Computed values

compound; space group; method; volume [Å³/atom]
LiSn2As2; R-3m, #166; RPBE; 25.2